{"formula": "Rb₂PuSi₃O₉", "sg": "P6₃/m", "xc": "r2SCAN+U", "magnetization [T]": 0.20}
{"formula": "ZrNiGeAs", "sg": "P4/nmm", "xc": "r2SCAN meta-GGA", "magnetization [T]": 0.063, "Fermi-level spin polarization [%]": -69}
{"formula": "Rb₆NpO₆", "sg": "R-3", "xc": "r2SCAN meta-GGA", "magnetization [T]": 0.042}
{"formula": "EuAg2InS4", "sg": "I-42m", "xc": "r2SCAN meta-GGA", "magnetization [T]": 0.43, "Fermi-level spin polarization [%]": 70}
{"formula": "TaCo2Rh", "sg": "P4/mmm", "xc": "r2SCAN meta-GGA", "magnetization [T]": 0.41, "Fermi-level spin polarization [%]": -87}
{"formula": "Ce₄AmN₅", "sg": "I4/mmm", "xc": "r2SCAN meta-GGA", "magnetization [T]": 0.64, "Fermi-level spin polarization [%]": 70}
{"formula": "CsCeCo₂Cl₈", "sg": "R-3", "xc": "r2SCAN+U+rVV10", "magnetization [T]": 0.24}
{"formula": "AgNb₁₄O₃₆", "sg": "Immm", "xc": "r2SCAN meta-GGA", "magnetization [T]": 0.016, "Fermi-level spin polarization [%]": -27}
{"formula": "perovskite EuNiO₃", "sg": "Pnma", "xc": "r2SCAN+U", "magnetization [T]": 1.50, "Fermi-level spin polarization [%]": 100}
{"formula": "Ba₆RhSe₂Br₃", "sg": "C2/m", "xc": "r2SCAN+rVV10", "magnetization [T]": 0.046, "Fermi-level spin polarization [%]": 36}
{"formula": "BaSr2RuO6", "sg": "P21/c", "xc": "r2SCAN meta-GGA", "magnetization [T]": 0.15, "Fermi-level spin polarization [%]": 100}
{"formula": "NaAg₂CuF₆", "sg": "P2₁/c", "xc": "r2SCAN+U", "magnetization [T]": 0.18}